When alpha-MgPd3 (I4/mmm) is calculated with r²SCAN, the Mg–Pd nearest-neighbor distance is 2.76 angstrom and the NN Pd–Pd separation is 2.78 angstrom.
We ran r2SCAN+rVV10 on Ca8Bi5S (I-4) and found that its Ca–S nearest-neighbor distance is 2.95 angstrom and its Ca–Bi nearest-neighbor distance is 3.14 angstrom.
When Rb2BiPuO6 (Fm-3m) is calculated with r2SCAN+U, the Pu–O nearest-neighbor distance is 2.02 angstrom, the Bi–O nearest-neighbor distance is 2.32 angstrom and the Rb–O nearest-neighbor distance is 3.07 angstrom.
We ran r2SCAN+rVV10 on Tl5Br4Cl (Immm) and found that its Tl–Cl nearest-neighbor distance is 3.18 angstrom and its Tl–Br nearest-neighbor distance is 3.28 angstrom.
We ran r2SCAN+rVV10 on PbN2Br2 (C2/m) and found that its NN N–N separation is 1.09 angstrom and its Pb–Br nearest-neighbor distance is 3.04 angstrom.
We ran r²SCAN on Sc3Ru3Ge2B (P-62m) and found that its Ru–B nearest-neighbor distance is 2.30 angstrom, its Sc–B nearest-neighbor distance is 2.58 angstrom and its Ru–Ge nearest-neighbor distance is 2.69 angstrom.
When Hf3Te4S2 (P3m1) is calculated with r2SCAN+rVV10, the Hf–S nearest-neighbor distance is 2.56 angstrom and the Hf–Te nearest-neighbor distance is 2.86 angstrom.
We ran r²SCAN on W3Co3C (Fd-3m) and found that its W–C nearest-neighbor distance is 2.12 angstrom and its NN Co–Co separation is 2.37 angstrom.
We ran r²SCAN on Ba8Rh3Au2 (C2/m) and found that its Ba–Rh nearest-neighbor distance is 2.98 angstrom and its Ba–Au nearest-neighbor distance is 3.30 angstrom.
When ScHf2Pd2 (P4/mbm) is calculated with r²SCAN, the Hf–Pd nearest-neighbor distance is 2.75 angstrom and the Sc–Pd nearest-neighbor distance is 3.01 angstrom.
When CdInCl3 (Pnma) is calculated with r2SCAN+rVV10, the Cd–Cl nearest-neighbor distance is 2.55 angstrom and the In–Cl nearest-neighbor distance is 3.10 angstrom.
We ran r²SCAN on Y2CSb (R-3m) and found that its Y–C nearest-neighbor distance is 2.51 angstrom and its Y–Sb nearest-neighbor distance is 3.22 angstrom.
We ran r²SCAN on SrCu4Al2 (I4/mcm) and found that its NN Cu–Cu separation is 2.45 angstrom, its Cu–Al nearest-neighbor distance is 2.55 angstrom and its Sr–Cu nearest-neighbor distance is 3.07 angstrom.
We ran r²SCAN on ScPd5Au2 (Pbam) and found that its Sc–Pd nearest-neighbor distance is 2.76 angstrom and its Pd–Au nearest-neighbor distance is 2.79 angstrom.
When V3MnRu4 (Pmmm) is calculated with r²SCAN, the V–Ru nearest-neighbor distance is 2.50 angstrom and the Mn–Ru nearest-neighbor distance is 2.60 angstrom.
When La3ZnAl (Cmcm) is calculated with r²SCAN, the La–Zn nearest-neighbor distance is 3.22 angstrom and the La–Al nearest-neighbor distance is 3.24 angstrom.
When Pd8AuZn2 (C2/m) is calculated with r²SCAN, the Pd–Zn nearest-neighbor distance is 2.63 angstrom and the Pd–Au nearest-neighbor distance is 2.73 angstrom.
When KY(CN2)2 (Pbcn) is calculated with r²SCAN, the C–N nearest-neighbor distance is 1.21 angstrom, the Y–N nearest-neighbor distance is 2.33 angstrom and the K–N nearest-neighbor distance is 2.86 angstrom.
When Ir(SH)S (R3m) is calculated with r2SCAN+rVV10, the H–S nearest-neighbor distance is 1.40 angstrom and the Ir–S nearest-neighbor distance is 2.34 angstrom.
When AgBi5Se8 (F-43m) is calculated with r2SCAN+rVV10, the Ag–Se nearest-neighbor distance is 2.69 angstrom and the Bi–Se nearest-neighbor distance is 2.77 angstrom.
We ran r²SCAN on Ag6SeS2 (C2/m) and found that its Ag–S nearest-neighbor distance is 2.46 angstrom and its Ag–Se nearest-neighbor distance is 2.55 angstrom.
When CrW2Se4S2 (Pc) is calculated with r2SCAN+rVV10, the Cr–S nearest-neighbor distance is 2.36 angstrom and the W–Se nearest-neighbor distance is 2.52 angstrom.
We ran r2SCAN+rVV10 on Te3Se (Cmmm) and found that its Te–Se nearest-neighbor distance is 3.06 angstrom.
We ran r²SCAN on Sc3V3Ru10B4 (Amm2) and found that its Ru–B nearest-neighbor distance is 2.18 angstrom, its V–Ru nearest-neighbor distance is 2.53 angstrom, its V–B nearest-neighbor distance is 2.61 angstrom and its Sc–B nearest-neighbor distance is 2.63 angstrom.